Calculated properties

crystal & symmetry & system & theory & result \\
\hline
Ir2 Si1 Zr1 & Pnma & - & DFT-r2SCAN & mean atomic volume 16 Å3/atom \\
LaMo6S8 & R-3 & (01-12) surface & DFT-r2SCAN & surface energy 0.7 J/m^2 \\
Li2 Sn1 Te4 Zn1 & I$\bar{4}$2m & - & DFT-HSE06 & calculated band-gap energy 1.3 eV \\
N3 O1 Ti8 & R$\bar{3}$m & non-spin-polarized & DFT-r2SCAN & mean atomic volume 12 Å3/atom \\
Ga1 O56 Y15 Zr16 & R$\bar{3}$m & - & DFT-r2SCAN & formation energy per atom -3.7 eV atom⁻¹ \\
RbPd4S2 & Cmmm & - & DFT-r2SCAN & mean atomic volume 20 Å3/atom \\
Ti$_4$GaC$_3$ MAX phase & - & - & DFT-r2SCAN & total magnetic moment per atom 0.0 μB per atom \\
Ir2 Mo1 & Cmcm & elements: metals & DFT-r2SCAN & lowest formation energy of an A$_B$ + B$_A$ antisite defect pair 0.80 eV \\